DFT results

Calculations on monoclinic Ru-Pt compound Ru$_6$Pt (C2/m, No. 12) with PBEsol (remark: without LO-TO splitting) yield a maximum zone-center phonon frequency (no LO-TO splitting) of 221 1/cm. Calculations on monoclinic sodium tantalum bromide (NaTaBr$_6$) (C2/m, No. 12) with rVV10 (remark: without LO-TO splitting) yield a maximum zone-center phonon frequency (no LO-TO splitting) of 217 1/cm. Calculations on orthorhombic Mn-Pt-Zn compound MnPt$_6$Zn$_5$ (Cmmm, No. 65) with MACE-MPA-0 (machine-learned potential) (remark: not the ground state; without LO-TO splitting) yield a maximum zone-center phonon frequency (no LO-TO splitting) of 220 1/cm. Calculations on tetragonal Mg-Zr-Pt compound MgZr$_2$Pt (P4mm, No. 99) with PET-OMAD-S (machine-learned potential) (remark: without LO-TO splitting) yield a maximum zone-center phonon frequency (no LO-TO splitting) of 283 1/cm. With PET-OMat-S (machine-learned potential), we obtain for monoclinic hafnium titanium molybdenum nitride (HfTiMo$_2$N$_4$) (C2/m, No. 12) (remark: without LO-TO splitting) a maximum zone-center phonon frequency (no LO-TO splitting) of 570 1/cm. With PET-OMat-S (machine-learned potential), we obtain for Fe2Co2Pd (I4/mmm) (remark: without LO-TO splitting) a maximum zone-center phonon frequency (no LO-TO splitting) of 270 1/cm. Calculations on trigonal tungsten aluminum nitride (WAlN$_2$) (P3m1, No. 156) with PET-OMAD-S (machine-learned potential) (remark: without LO-TO splitting) yield a maximum zone-center phonon frequency (no LO-TO splitting) of 930 1/cm. With MACE-MPA-0 (machine-learned potential), we obtain for Mg3Sc4Cu (P4/mmm) (remark: without LO-TO splitting) a maximum zone-center phonon frequency (no LO-TO splitting) of 228 1/cm.